DFT results

Calculations on InGa2N3 (space group R3) (ε_biax = +2.4% in the (0001) plane, all other strains zero) with DFT-PBE yield a mean electron effective mass of 0.06 m_e. Calculations on Cu2AlGaO4 (space group P-3m1) with DFT (r2SCAN) yield a mean electron effective mass of 0.55 m_e. Calculations on NaZnCO3F (space group P-6m2) (under 6 GPa pressure) with mBJ yield a mean electron effective mass of 0.57 m_e. Calculations on InCrO3 (space group R3c) with WC yield a mean electron effective mass of 0.37 m_e. Calculations on Ca3P2 (space group P-3m1) (+2% uniaxial strain along [11-20], other dimensions held) with DFT-PBEsol yield a mean electron effective mass of 0.59 m_e. Calculations on Al6P2As3Sb (space group Cm) (+1.6% [001] uniaxial strain) with DFT-PBE (remark: doubtful) yield a mean electron effective mass of 0.16 m_e. Calculations on SnGeSi2O8 (space group Imm2) (+1.5% [010] uniaxial strain) with rSCAN yield a mean electron effective mass of 0.32 m_e. Calculations on BaK2S2 (space group P-3m1) (+1% uniaxial strain along [11-20]) with r2SCAN+rVV10 yield a mean electron effective mass of 0.36 m_e. With DFT-PBEsol, we obtain for zirconium(IV) silicate (space group F-43m) a mean electron effective mass of 0.67 m_e. With DFT (LDA), we obtain for GaAlN2 (space group Cm) (uniaxial ε_[010] = +1%, ε_⊥ = 0) a mean electron effective mass of 0.25 m_e. Calculations on BaSrZrPbO6 (space group Pmm2) with DFT-PBE yield a mean electron effective mass of 0.34 m_e. Calculations on cubic aluminium antimonide with r2SCAN+D4 yield a mean electron effective mass of 0.31 m_e. When AlSb (F-43m) is measured, the electron mass is 0.39 m_e (zincblende). Calculations on Na3B2Ta2NbO12 (space group Amm2) with DFT-PBEsol yield a mean electron effective mass of 0.64 m_e. With DFT (LDA), we obtain for Y2InN3 (space group P-3m1) a mean electron effective mass of 0.40 m_e. With DFT (r2SCAN), we obtain for strontium aluminum niobate (space group P4/mmm) (+0.75% [100] uniaxial strain) (remark: doubtful) a mean electron effective mass of 0.43 m_e. With mBJ, we obtain for SiGe5N8 (space group Pm) (+0.75% [001] uniaxial strain) a mean electron effective mass of 0.33 m_e.